Simulation summary

formula	space group	case	functional	remark	result
Au₂Pd₃	C2/m	-	r²SCAN	the magnetic order is undecided	largest site-resolved magnetic moment 0.12 μB; magnetization 0.05 T; absolute value of the spin polarization at EF 40 %; lowest energy among non-FM spin configurations, referenced to FM 1 meV per magnetic atom
AgIn2AsSe2	Cc	(110) surface	r²SCAN	-	surface formation energy 0.44 J/m^2